First-principles data

PdNiSn in P21/m was studied in r²SCAN, where its shortest interatomic distance d_min equals 2.551 Å. Cr2Rh3Pt4 in C2/m was studied in r²SCAN (remark: not the ground state; doubtful), where its shortest interatomic distance d_min equals 2.658 Å. GaAl2PSb2 in Cm was studied in HSE06, where its shortest interatomic distance d_min equals 2.378 Å. Ca4IrZn in C2/c was studied in PBEsol, where its shortest interatomic distance d_min equals 2.898 Å. Within r²SCAN, La2Ni2Ga in C2/c is found to have a shortest interatomic distance d_min of 2.578 Å. InAlBSb3 in Cm was studied in r²SCAN, where its shortest interatomic distance d_min equals 2.292 Å. Within r²SCAN, Hf5TaC6 in C2/m is found to have a shortest interatomic distance d_min of 2.265 Å. Within r²SCAN, Ca3Sc2HfAs6 in C2/m is found to have a shortest interatomic distance d_min of 2.721 Å. Zr2Ta2WC5 in C2/m was studied in r²SCAN, where its shortest interatomic distance d_min equals 2.205 Å. AuIn8Bi2 in C2/m was studied in PBEsol, where its shortest interatomic distance d_min equals 2.762 Å. Within r²SCAN, YNb2O6 in C2/m is found to have a shortest interatomic distance d_min of 1.873 Å. Within HSE06, Pb3CdSeTe3 in Cm is found to have a shortest interatomic distance d_min of 2.750 Å. Within r²SCAN, ScNiAl4 in P21/m is found to have a shortest interatomic distance d_min of 2.302 Å. Within HSE06, Mg2CdSe3 in Cc is found to have a shortest interatomic distance d_min of 2.574 Å. Sn2BiSbTe5 in Cm was studied in r²SCAN, where its shortest interatomic distance d_min equals 2.858 Å. SnNb2O6 in C2/c was studied in HSE06, where its shortest interatomic distance d_min equals 1.822 Å. Within HSE06, Mg3MoN4 in C2/m is found to have a shortest interatomic distance d_min of 1.826 Å. Ir2Rh3 in P21/m was studied in r²SCAN, where its shortest interatomic distance d_min equals 2.676 Å. B3NPAs in Cm was studied in r²SCAN, where its shortest interatomic distance d_min equals 1.562 Å. ordered GaAs0.5Sb0.5 in P21 was studied in r²SCAN, where its shortest interatomic distance d_min equals 2.602 Å. Within r²SCAN, Pt2AuAg8 in C2/m is found to have a shortest interatomic distance d_min of 2.809 Å. Within PBEsol, SrCeI4 in C2/c is found to have a shortest interatomic distance d_min of 3.241 Å. Within HSE06, FrSeO2F in P21/m is found to have a shortest interatomic distance d_min of 1.632 Å. Pb2Sn4S3Se3 in P2/m was studied in r²SCAN, where its shortest interatomic distance d_min equals 2.918 Å. Within r²SCAN, LuBiO4 in P21/c is found to have a shortest interatomic distance d_min of 2.061 Å. Within PBEsol, Ag2Cu3In in Cm is found to have a shortest interatomic distance d_min of 2.489 Å. Within HSE06, Cs2SrZn2S4 in C2/m is found to have a shortest interatomic distance d_min of 2.287 Å. Cd2ZnWO6 in P21/c was studied in HSE06, where its shortest interatomic distance d_min equals 1.909 Å. Within PBEsol, Fe2Pt4Pd3 in C2/m is found to have a shortest interatomic distance d_min of 2.686 Å. Within r²SCAN, MgHf2S4 in C2/m is found to have a shortest interatomic distance d_min of 2.529 Å. Within r²SCAN, Ir8Rh2Co in C2/m is found to have a shortest interatomic distance d_min of 2.658 Å. Within r²SCAN, Pd8Cu2In in C2/m is found to have a shortest interatomic distance d_min of 2.627 Å.